Calculated properties

At the TASK on r2SCAN geometries level, silicon-doped SnO2 (space group P42/mnm) with 4.17% of the tin substituted (1.1×10²¹ dopant atoms/cm³) (neutral dopants arranged periodically, fixed undoped r2SCAN cell, without spin-orbit interaction) (remark: not checked against measurements) shows a number of free carriers per dopant in the host's bands of 0.00.
According to LAK on r2SCAN geometries, 4H-SiC (P63mc) with Ge on 2.78% of the Si sites (1.3×10²¹ cm⁻³) (periodic array of neutral dopants, site beside 4 C (hexagonal), at the undoped r2SCAN lattice, site symmetry 3m, no spin-orbit coupling) (remark: not checked against measurements; another form is close in energy, and other methods may prefer it) has a number of free carriers per dopant in the host's bands of 0.00.
According to DFT (r2SCAN), SnO2 (P42/mnm) with Ge on 2.08% of the Sn sites (5.7×10²⁰ cm⁻³) (periodic array of neutral dopants, at the undoped r2SCAN lattice, no spin-orbit coupling) (remark: not checked against measurements) has a number of free carriers per dopant in the host's bands of 0.00.
According to TASK on r2SCAN geometries, InGaZnO4 (R3m) doped with beryllium to 7.7×10²⁰ atoms/cm³ (6.25% of the zinc sites) (crystal with separate Ga and Zn layers, neutral dopants in a periodic supercell, undoped r2SCAN lattice parameters, without SOC) (remark: not checked against measurements) has a number of free carriers per dopant in the host's bands of 0.00.
At the LAK on r2SCAN geometries level, Fd-3m Si with [N_Si] = 1.5×10²¹ cm⁻³ (3.12% of lattice sites) (periodic dopant array, charge state q = 0, cell fixed to the undoped r2SCAN lattice, local symmetry 3m, no SOC) (remark: not checked against measurements; another form is close in energy, and other methods may prefer it; one dopant per cell can't show mixed charge states) shows a number of free carriers per dopant in the host's bands of 0.00.
At the DFT (r2SCAN) level, Sn-substituted 4H-SiC (P63mc, dopant concentration 3.8×10²⁰ cm⁻³, 0.781% of Si positions) (periodic neutral impurity centers of 3m symmetry, hexagonal site with a first shell of 4 C, pristine r2SCAN lattice vectors, non-SOC calculation) (remark: not checked against measurements; another form is close in energy, and other methods may prefer it) shows a number of free carriers per dopant in the host's bands of 0.00.
At the DFT (r2SCAN) level, InGaZnO4 in the R3m structure with 25% Sb occupancy of the Ga positions (dopant density 3.1×10²¹ cm⁻³) (crystal with separate Ga and Zn layers, neutral dopants in a periodic supercell, undoped r2SCAN lattice parameters, without SOC) (remark: not checked against measurements; one dopant per cell can't show mixed charge states) shows a number of free carriers per dopant in the host's bands of 0.00.
At the DFT (r2SCAN) level, InGaZnO4 (R3m) doped with aluminum to 4.9×10²⁰ atoms/cm³ (4% of the indium sites) (crystal with separate Ga and Zn layers, neutral dopants in a periodic supercell, undoped r2SCAN lattice parameters, without SOC) (remark: not checked against measurements) shows a number of free carriers per dopant in the host's bands of 0.00.
According to LAK on r2SCAN geometries, heavily doped SiGe (F-43m) with 3.12% substitution of Ge by C ([C] = 7.3×10²⁰ cm⁻³) (ordered alloy, periodically repeated neutral dopants, lattice constants fixed at the undoped r2SCAN values, no SOC) (remark: not checked against measurements) has a number of free carriers per dopant in the host's bands of 0.00.
According to HSE06 on r2SCAN geometries, InGaZnO4 in the R3m structure with 25% Mg occupancy of the Zn positions (dopant density 3.1×10²¹ cm⁻³) (crystal with separate Ga and Zn layers, neutral dopants in a periodic supercell, undoped r2SCAN lattice parameters, without SOC) (remark: not checked against measurements) has a number of free carriers per dopant in the host's bands of 0.00, a calculated band gap of the undoped host of 2.996 eV and a calculated gap between the doped cell's filled and empty bands (at the sampled k-points) of 3.224 eV.
According to DFT (r2SCAN), 3C-SiC (F-43m) with Ga on 3.7% of the C sites (1.8×10²¹ cm⁻³) (periodic array of neutral dopants, at the undoped r2SCAN lattice, no spin-orbit coupling) (remark: not checked against measurements; one dopant per cell can't show mixed charge states) has a number of free carriers per dopant in the host's bands of 0.00.
According to DFT (r2SCAN), SnO2 (P42/mnm) with Pb on 6.25% of the Sn sites (1.7×10²¹ cm⁻³) (periodic array of neutral dopants, at the undoped r2SCAN lattice, no spin-orbit coupling) (remark: not checked against measurements) has a number of free carriers per dopant in the host's bands of 0.00.
According to HSE06 on r2SCAN geometries, Cd-doped ZnO (P63mc, 6.25% of Zn sites substituted, 2.6×10²¹ cm⁻³) (neutral dopants arranged periodically, fixed undoped r2SCAN cell, without spin-orbit interaction) (remark: not checked against measurements) has a number of free carriers per dopant in the host's bands of 0.00, a calculated band gap of the undoped host of 2.514 eV and a calculated gap between the doped cell's filled and empty bands (at the sampled k-points) of 2.373 eV.
At the LAK on r2SCAN geometries level, Si-doped GaN (P63mc, 2.78% of N sites substituted, 1.2×10²¹ cm⁻³) (neutral dopants arranged periodically, fixed undoped r2SCAN cell, without spin-orbit interaction) (remark: not checked against measurements; one dopant per cell can't show mixed charge states) shows a number of free carriers per dopant in the host's bands of 0.00.
According to LAK on r2SCAN geometries, InGaZnO4 (R3m) doped with scandium to 7.7×10²⁰ atoms/cm³ (6.25% of the indium sites) (crystal with separate Ga and Zn layers, neutral dopants in a periodic supercell, undoped r2SCAN lattice parameters, without SOC) (remark: not checked against measurements) has a number of free carriers per dopant in the host's bands of 0.00.
At the HSE06 on r2SCAN geometries level, In2O3 (Ia-3) with La on 6.25% of the In sites (1.9×10²¹ cm⁻³) (periodic array of neutral dopants, site beside 6 O, at the undoped r2SCAN lattice, site symmetry 2, no spin-orbit coupling) (remark: not checked against measurements; another form is close in energy, and other methods may prefer it) shows a number of free carriers per dopant in the host's bands of 0.00 and a calculated gap between the doped cell's filled and empty bands (at the sampled k-points) of 2.832 eV.
According to DFT (r2SCAN), InGaZnO4 in the R3m structure with 25% B occupancy of the In positions (dopant density 3.1×10²¹ cm⁻³) (host crystal with unmixed Ga and Zn layers at its undoped r2SCAN lattice constants, regularly spaced neutral dopants on sites with mirror symmetry only, without spin-orbit effects) (remark: not checked against measurements; the host is distorted throughout the cell) has a number of free carriers per dopant in the host's bands of 0.00.
At the HSE06 on r2SCAN geometries level, Fd-3m Ge with [C_Ge] = 1.4×10²¹ cm⁻³ (3.12% of lattice sites) (periodic arrangement of neutral dopant atoms, undoped bulk r2SCAN cell dimensions, without spin-orbit coupling, E_CBM evaluated at L) (remark: not checked against measurements) shows a number of free carriers per dopant in the host's bands of 0.00.
According to DFT (r2SCAN), In-substituted 3C-SiC (F-43m) at a doping level of 3.0×10²¹ atoms/cm³ (6.25% of C lattice positions) (neutral dopants arranged periodically, fixed undoped r2SCAN cell, without spin-orbit interaction) (remark: not checked against measurements; one dopant per cell can't show mixed charge states) has a number of free carriers per dopant in the host's bands of 0.00.
According to TASK on r2SCAN geometries, 4H-SiC (P63mc) with Sb on 6.25% of the C sites (3.0×10²¹ cm⁻³) (periodic array of neutral dopants, site beside 4 Si (hexagonal), at the undoped r2SCAN lattice, site symmetry 3m, no spin-orbit coupling) (remark: not checked against measurements; another form is close in energy, and other methods may prefer it; one dopant per cell can't show mixed charge states) has a number of free carriers per dopant in the host's bands of 0.00.
According to DFT (r2SCAN), β-Ga2O3 (C2/m) with Y on 4.17% of the Ga sites (1.6×10²¹ cm⁻³) (periodic array of neutral dopants, site beside 6 O, at the undoped r2SCAN lattice, site symmetry m, no spin-orbit coupling) (remark: not checked against measurements) has a number of free carriers per dopant in the host's bands of 0.00.
At the HSE06 on r2SCAN geometries level, Si (Fd-3m) doped with 1.85 at.% substitutional C (9.2×10²⁰ cm⁻³) (neutral dopants arranged periodically, fixed undoped r2SCAN cell, without spin-orbit interaction) (remark: not checked against measurements) shows a number of free carriers per dopant in the host's bands of 0.00 and a calculated band gap of the undoped host of 1.149 eV.
According to LAK on r2SCAN geometries, heavily doped InAs (F-43m) with 3.12% substitution of In by Tl ([Tl] = 5.6×10²⁰ cm⁻³) (periodically arranged neutral impurities, cell dimensions from r2SCAN+rVV10 for the undoped crystal, no spin-orbit interaction) (remark: not checked against measurements) has a number of free carriers per dopant in the host's bands of 0.00.
At the TASK on r2SCAN geometries level, ZnO (P63mc) with Ge on 6.25% of the Zn sites (2.6×10²¹ cm⁻³) (periodic array of neutral dopants, at the undoped r2SCAN lattice, no spin-orbit coupling) (remark: not checked against measurements; one dopant per cell can't show mixed charge states) shows a number of free carriers per dopant in the host's bands of 0.00.
At the HSE06 on r2SCAN geometries level, the F-43m phase of InAs with Bi-for-As substitution at 6.25% of the As positions (doping level 1.1×10²¹ cm⁻³) (periodically arranged neutral impurities, cell dimensions from r2SCAN+rVV10 for the undoped crystal, no spin-orbit interaction) (remark: not checked against measurements) shows a number of free carriers per dopant in the host's bands of 0.00, a calculated band gap of the undoped host of 0.377 eV and a calculated gap between the doped cell's filled and empty bands (at the sampled k-points) of 0.302 eV.
At the LAK on r2SCAN geometries level, Ge-substituted 4H-SiC (P63mc, dopant concentration 3.8×10²⁰ cm⁻³, 0.781% of C positions) (periodic supercell, dopant charge state q = 0, k site next to 4 Si, undoped r2SCAN cell parameters, site point group 3m, SOC not included) (remark: not checked against measurements; another form is close in energy, and other methods may prefer it) shows a number of free carriers per dopant in the host's bands of 0.00.
At the LAK on r2SCAN geometries level, heavily doped SiGe (F-43m) with 3.7% substitution of Ge by Sn ([Sn] = 8.7×10²⁰ cm⁻³) (ordered alloy, periodically repeated neutral dopants, lattice constants fixed at the undoped r2SCAN values, no SOC) (remark: not checked against measurements) shows a number of free carriers per dopant in the host's bands of 0.00.
At the TASK on r2SCAN geometries level, Si (Fd-3m) with N on 1.85% of the Si sites (9.2×10²⁰ cm⁻³) (periodic array of neutral dopants, at the undoped r2SCAN lattice, site symmetry 3m, no spin-orbit coupling) (remark: not checked against measurements; another form is close in energy, and other methods may prefer it; one dopant per cell can't show mixed charge states) shows a number of free carriers per dopant in the host's bands of 0.00.
At the LAK on r2SCAN geometries level, heavily doped InAs (F-43m) with 1.56% substitution of As by Bi ([Bi] = 2.8×10²⁰ cm⁻³) (periodically arranged neutral impurities, cell dimensions from r2SCAN+rVV10 for the undoped crystal, no spin-orbit interaction) (remark: not checked against measurements) shows a number of free carriers per dopant in the host's bands of 0.00.
According to TASK on r2SCAN geometries, heavily Ga-doped In2O3 (Ia-3) with 3.12% substitution on the In sublattice (9.5×10²⁰ cm⁻³) (charge-neutral periodic doping, site bonded to 6 oxygen atoms, cell fixed to the undoped r2SCAN lattice, dopant site symmetry -3, no spin-orbit interaction) (remark: not checked against measurements; another form is close in energy, and other methods may prefer it) has a number of free carriers per dopant in the host's bands of 0.00.
At the LAK on r2SCAN geometries level, InGaZnO4 in the R3m structure with 25% Al occupancy of the In positions (dopant density 3.1×10²¹ cm⁻³) (crystal with separate Ga and Zn layers, neutral dopants in a periodic supercell, undoped r2SCAN lattice parameters, without SOC) (remark: not checked against measurements) shows a number of free carriers per dopant in the host's bands of 0.00.
At the LAK on r2SCAN geometries level, Cd-doped ZnO (P63mc, 2.78% of Zn sites substituted, 1.2×10²¹ cm⁻³) (neutral dopants arranged periodically, fixed undoped r2SCAN cell, without spin-orbit interaction) (remark: not checked against measurements) shows a number of free carriers per dopant in the host's bands of 0.00.